Hg₄Cd₂Se₃Te₃ in Cm, No. 8, neutral Hg vacancy (next to 1 Se and 3 Te), supercell size: 36 atoms
functional: rMS-RPBEl
calculated gap between the highest occupied and lowest unoccupied levels: 0.000 eV

Au5CuBi4, (110) film, about 12 Å thick, with Sb for the outermost Bi
functional: r²SCAN
calculated energy gap: 0.00 eV

InKSbH in R3m, No. 160, (112̄0) face, 9.1 Å thick film
functional: HSE
calculated energy gap: 1.72 eV

FeMn₅Ge₃ in P6₃/mcm, No. 193, neutral Fe vacancy, supercell size: 36 atoms
functional: HSE
DOS near EF (about ±0.4 eV): 0.385 states/eV per atom
electron spin polarization in an energy window around EF: -29.91 %
total magnetic moment per cell: 81.2 Bohr magnetons
maximum spin magnetic moment on a single atom: 3.865 Bohr magnetons

ZnNiPdBa in R3m, No. 160, (112̄0) face, 8.6 Å thick film
functional: r²SCAN
mean NN distance: 2.577 angstrom
z_max − z_min of the slab's atomic positions: 7.354 angstrom
minimum nearest-neighbour distance: 2.425 angstrom

Ga₆PtSr in P4/mmm, No. 123, neutral H interstitial, vs. pure elements, 32 atoms/cell
functional: HSE
remark: doubtful: it includes the strain energy of another functional's geometry
defect formation enthalpy ΔHf: 0.56 eV

Zn₃Ag₂Au₆ in C2/m, No. 12
functional: r2SCAN+D4+SOC
atomic volume: 16.2 Å3/atom

RhMoTi₃ in Cmcm, No. 63, (001) face, 6.6 Å thick film
functional: r²SCAN
E_vac − EF: 4.48 eV

Hf₅Si₃ in P3̄1m, No. 162, Mo-on-Hf substitution (8-fold site), sublattice concentration 1/30
functional: r²SCAN
lattice parameter a: 7.846 angstrom
lattice parameter c: 5.455 angstrom
average nearest-neighbor distance at the 8-coordinate dopant site: 2.708 angstrom
relative change in mean atomic volume: -0.868 %

HgCd₄S₂Se₃ in P1, No. 1, neutral Se antisite on the S site (next to 4 Cd), vs. pure elements, 30 atoms/cell
functional: DFT-LDA
remark: doubtful: it includes the strain energy of another functional's geometry
defect formation enthalpy ΔHf: 0.14 eV

NiRhF6 in P312, neutral F vacancy, 24-atom cell
functional: r2SCAN+rVV10
total magnetic moment per cell: 8 Bohr magnetons
maximum spin magnetic moment on a single atom: 1.809 Bohr magnetons

Cd2Hg2S3Te in Pm, neutral Te-on-S antisite (site 2 of 3), 32-atom cell, from the pure elements
functional: r²SCAN
defect formation enthalpy ΔHf: 0.35 eV

Ni₄BaO₈ in R3̄m, No. 166, Si-on-O substitution (site 1 of 2), sublattice concentration 1/16
functional: r2SCAN+rVV10
remark: doubtful: it includes the strain energy of another functional's geometry
substitutional energy: -3.09 eV

Bi₆Y₅La in C2/m, No. 12
functional: GGA-PBEsol
minimum optical phonon frequency ω_min at the Γ point (imaginary modes negative): 51.86 cm⁻¹

Sc2AgZn in P4/mmm
functional: HSE
DOS near EF (about ±0.4 eV): 0.542 states/eV per atom

PdRb₂Cl₃I in Amm2, No. 38, neutral Rb vacancy, supercell size: 28 atoms
functional: GGA-PBEsol
total magnetic moment per cell: 1 Bohr magnetons
maximum spin magnetic moment on a single atom: 0.194 Bohr magnetons

PbCdCa in P6̄2m, No. 189, (101̄0) face, 20.0 Å thick film
functional: DFT-LDA
DOS near EF (about ±0.2 eV): 0.291 states/eV per atom

HfZrMoIr in F-43m, (110) surface, 6.9 Å film
functional: HSE
calculated energy gap: 0.00 eV

VCa₂O₄ in Pbam, No. 55, (010) face, 13.7 Å thick film
functional: HSEsol
calculated energy gap: 3.08 eV

V₂Se₃ in C2/m, No. 12, 2D form, 1-layer-thick film
functional: rev-vdW-DF2
remark: doubtful: the average over energy may be far from the value at the Fermi level itself, and can even change the other way
DOS near EF (about ±0.2 eV): 0.455 states/eV per atom

ZrTi2Al5 in C2/m, neutral Al vacancy (next to 6 Al, 4 Ti and 2 Zr), 32-atom cell, from the pure elements
functional: r2SCAN+SOC
remark: doubtful: it includes the strain energy of another functional's geometry
defect formation enthalpy ΔHf: 2.72 eV

W₅Nb₂Ta in Cmcm, No. 63
functional: MS2
remark: doubtful: it includes the strain energy of another functional's geometry
ΔHf: -0.05 eV per atom

Ta4NbW5 in P4/mmm, (110) surface, 9.1 Å film
functional: PET-MAD-S 1.6 (machine-learned potential)
surface energy: 2.99 J/m2

BiSn₃LiTe₅ in R3m, No. 160, (112̄0) face, 8.8 Å thick film
functional: N12
electron affinity: 3.56 eV